trigonal potassium hexafluorogermanate by r2SCAN -> effective mass of electrons 0.67 m_e
C7H14O6 (C2) by r2SCAN+rVV10 -> effective mass of electrons 3.50 m_e
K2SnAs2O6 (P-3m1) by r2SCAN -> effective mass of electrons 0.59 m_e
CsSnH (P21/m) by r2SCAN+rVV10 -> effective mass of electrons 0.22 m_e
NaLi3TiS4 (P-43m) by r2SCAN -> effective mass of electrons 2.70 m_e
NaLaRu2O8 (P1) by r2SCAN -> effective mass of electrons 25.00 m_e
YAgW2O8 (P-1) by r2SCAN -> effective mass of electrons 1.90 m_e
NaLuTe2 (P-3m1) by r2SCAN+rVV10 -> effective mass of electrons 0.60 m_e
GdBN2 (R-3c) by r2SCAN -> effective mass of electrons 0.77 m_e
Rb2AmO4 (I4/mmm) by r2SCAN -> effective mass of electrons 4.20 m_e
tetragonal platinum(II) oxide by HSE06 + SOC -> effective mass of electrons 1.10 m_e
KTaCl2F4 (P42/mcm) by r2SCAN -> effective mass of electrons 13.00 m_e